Computed values

r2SCAN on r2SCAN+rVV10 geometries gives a surface Mo atom (bonded to 10 Mo, and to F and S of the adsorbate; level with the adsorbate-free surface's top heavy atom; one of 3 alike) beside reacted SF6 (split into S (on Mo) and 6 × F (on Mo)) on clean Mo(110) surface (coverage = 0.89/nm2) (remark: other products may be lower) a ground-state Bader charge of Mo of 0.39 e, a net Bader charge of the core-ionized molybdenum atom, core-hole charge included of -0.05 e and a max–min spread in initial-state Mo 3d5/2 chemical shifts among like atoms of 0.14 eV.